Ba3Hg10In (space group C2/m, No. 12), neutral Ba vacancy (18-fold site), cell size N_atoms = 28
functional: r2SCAN+SOC
density of states within about 0.4 eV of the Fermi energy: 0.471 states/eV per atom

SnGe (space group R-3m), Al substituting for Sn (next to 4 Ge), 1 in 16
functional: MS1
remark: doubtful: it includes the strain energy of another functional's geometry
substitution energy: -0.35 eV

Fe2Co2Al7 (space group C2/m), (010) surface, 3.7 Å film
functional: PET-OMat-S (machine-learned potential)
specific surface energy: 2.04 J m⁻²

CrTa2 (space group I4/mmm, No. 139), (001)-oriented surface, 19.3 Å thick film
functional: DFT (PBEsol)
WF: 4.25 eV

S2Sb (space group C2/m, No. 12)
functional: HSE06+D3
a: 15.17 Å
unit-cell edge length b: 3.892 Å
unit-cell edge length c: 11.83 Å
lattice angle β of the conventional cell: 123.4 degrees

Cs2Ga2As2O, (110) film, about 8 Å thick (on the ordered crystal's own axes), with Rb for the outermost Cs
functional: TASK
E_vac − E_VBM: 3.18 eV

Pt3Ag (space group I4/mmm), Mg substituting for Ag, 1 in 8
functional: BEEF-vdW
density of states within about 0.4 eV of the Fermi energy: 1.107 states/eV per atom

Ca4Mg3 (space group R-3, No. 148), neutral Ca on the Mg site, cell size N_atoms = 28
functional: HISS
density of states within about 0.4 eV of the Fermi energy: 0.702 states/eV per atom

Pd2Au8Ag (space group C2/m), (100) surface, 14.0 Å film
functional: hybrid DFT (HSE06)
calculated bandgap energy: 0.00 eV

RaBiO2I (space group Cmcm), Te substituting for I, 1 in 8
functional: AM05
remark: doubtful: it includes the strain energy of another functional's geometry
substitution energy: 2.30 eV

AlCl6Co, Rh-on-Co substitution in a sheet, 1 in every 4 substituted
functional: DFT (LDA)
remark: doubtful: it includes the strain energy of another functional's geometry
substitution energy: -0.17 eV

ordered In0.75Ga0.25Se0.75S0.25 (space group Pm, No. 6), 2D sheet, 1L
functional: r2SCAN+D3(BJ)
mean nearest-neighbour distance: 2.535 Å
thickness between the outermost atoms: 5.457 Å
a: 3.911 Å
unit-cell edge length b: 13.53 Å

Ge2Rh2U (space group P4/nmm, No. 129), (100)-oriented surface, 6.2 Å thick film
functional: HSE03
remark: not the ground state; doubtful: the cell's symmetry or starting geometry may have kept it from a lower structure
net magnetization: 0.61 Bohr magnetons per atom

Ag2Au3Cu3In6Sn2 (space group Fmm2, No. 42)
functional: optB88-vdW
density of states within about 0.4 eV of the Fermi energy: 0.316 states/eV per atom

Ti3MoC4 (space group I4/mmm)
functional: DFT (r2SCAN)
density of states within about 0.2 eV of the Fermi energy: 0.287 states/eV per atom

Ni2PtRu (space group I-4m2, No. 119), (100)-oriented surface, 5.4 Å thick film
functional: HISS
density of states within about 0.2 eV of the Fermi energy: 0.658 states/eV per atom

Br2K4O (space group I4/mmm, No. 139)
functional: SevenNet-0 (machine-learned potential)
formation enthalpy: -1.55 eV per atom

A15-type GeV3, Na-on-Ge substitution, 1 in every 8 substituted
functional: r2SCAN+SOC
density of states within about 0.4 eV of the Fermi energy: 1.126 states/eV per atom

Pd5SnTe2, 2D sheet
functional: DFT (r2SCAN)
WF: 4.51 eV

AgCsRbSb (space group P21/m, No. 11), neutral Ag self-interstitial, cell size N_atoms = 32
functional: DFT (PBEsol)
maximum host-atom displacement Δr_max: 0.607 Å

Hg5ZnTe6 (space group P3m1), neutral Hg vacancy (site 4 of 5), 48-atom cell, from the pure elements
functional: r2SCAN+D4
remark: doubtful: it includes the strain energy of another functional's geometry
energy of formation: 1.47 eV

GaCl (space group C2/m), sheet, 3 layers
functional: MS0
E_vac − E_VBM: 4.87 eV

Hf6NiSe2 (space group P-62m, No. 189)
functional: PET-OMat-S (machine-learned potential)
K0: 120 GPa

In2N5Sc2Y (space group I4/mmm, No. 139), (110)-oriented surface, 9.3 Å thick film
functional: hybrid DFT (HSE06)
calculated bandgap energy: 1.19 eV

CuPbF6 (space group P-1), neutral Pb vacancy, 32-atom cell
functional: DFT (r2SCAN)
remark: doubtful: a missing or small moment may come from starting with too little spin, or none
net spin magnetisation per cell: 4 μB
maximum spin magnetic moment on a single atom: 1.089 μB

AlAsIn2N2 (space group Imm2, No. 44), (100)-oriented surface, 7.3 Å thick film
functional: r2SCAN+SOC
specific surface energy: 0.97 J m⁻²

Al3NiTa2 (space group P63/mmc, No. 194)
functional: DFT (PBEsol)
formation enthalpy: -0.47 eV per atom

double perovskite Ba2O6ReZn, neutral Ba vacancy, supercell size: 40 atoms, reference: pure elements
functional: MACE-MPA-0 (machine-learned potential)
energy of formation: 3.81 eV

As2STe2 (space group R-3m, No. 166)
functional: PET-OMat-S+D3(BJ) (machine-learned potential)
remark: without LO-TO splitting
highest optical phonon frequency at Γ: 249 1/cm

Y2Sc2AlN5 (space group C2/m)
functional: r2SCAN+rVV10
formation enthalpy: -1.86 eV per atom

Cu5Mo (space group R32, No. 155)
functional: EAM (force field)
frequency of the highest optical mode at Γ in the computed cell: 247.2 1/cm

AgIn5La (space group P4/mmm, No. 123), Sr-on-La substitution, 1 in every 4 substituted
functional: DFT (r2SCAN)
substitution energy: 0.77 eV